According to rev-vdW-DF2, trigonal ZrTiNbN3 [P3m1] (strained +3.6% in shear between [11-20] and [0001]) has a calculated bandgap of 0.00 eV.
At the r2SCAN+D3(BJ)-ATM level, filled skutterudite LaRu4P12 (under uniaxial strain of -0.5% in the [001] direction) shows a mean atomic volume of 15.4 A^3/atom.
At the DFT-LDA level, orthorhombic ZnB4Ge [Pmmm] (remark: doubtful: it includes the strain energy of another functional's geometry) shows a formation energy of 0.47 eV/atom.
At the DFT (PBEsol) level, monoclinic SiGe5N8 [Cc] ((001) in-plane biaxial strain of -2.4%) (remark: doubtful) shows a hole effective mass m_h* harmonically averaged over directions of 1.777 m0.